{"formula": "ordered Ba₀.₅Sr₀.₅F", "sg": "R-3m", "case": "(11-20) face, film 6.6 angstroms in thickness", "xc": "r²SCAN-L", "work function [eV]": 2.11}
{"formula": "ordered InAs₀.₄Sb₀.₆", "sg": "R-3m", "case": "(11-20) face, film 4.1 angstroms in thickness", "xc": "DFT (r2SCAN)", "density of states within about 0.2 eV of the Fermi level [states/eV per atom]": 0.273}
{"formula": "Ir-Co-Ni-Al compound IrCoNi₄Al₆", "sg": "Fmm2", "case": "Al-site Ga (Ga_Al) (next to 6 Al, 2 Co, 2 Ir and 4 Ni), on 1 of 12 sublattice sites", "xc": "DFT (r2SCAN)", "density of states within about 0.4 eV of the Fermi level [states/eV per atom]": 0.473}
{"formula": "Zr-Ni-Zn compound ZrNi₂Zn₃", "sg": "P6/mmm", "case": "neutral Zr-on-Zn antisite defect (Zr_Zn), 36-atom cell, μi = μi(pure element)", "xc": "DFT-PBEsol", "remark": "doubtful: the cell, or its vacuum, may be too small for this result", "formation energy [eV]": -0.32}
{"formula": "Ta4V5WC5", "sg": "P3m1", "case": "Zr substituting for Ta (site 2 of 4), 25% Zr", "xc": "DFT (r2SCAN)", "lattice constant a [Å]": 3.024, "lattice constant c [Å]": 23.63, "mean distance from the doped site to its 3 nearest neighbours [Å]": 2.263, "change in volume per atom [%]": 2.032}
{"formula": "Pd-Ag compound Pd₄Ag", "sg": "Immm", "case": "(001) face, film 20.8 angstroms in thickness", "xc": "DFT (r2SCAN)", "work function [eV]": 4.95}
{"formula": "Ba-Zn-Al compound Ba₂ZnAl", "sg": "R3m", "case": "(11-20) face, film 8.9 angstroms in thickness", "xc": "DFT (LDA)", "work function [eV]": 2.81}
{"formula": "SrCuMnSe3", "sg": "P21/m", "case": "neutral Sr vacancy, 24-atom cell", "xc": "DFT (r2SCAN)", "mean outward shift of the defect site's first shell of neighbours [Å]": 0.026, "largest shift of a host atom [Å]": 0.128}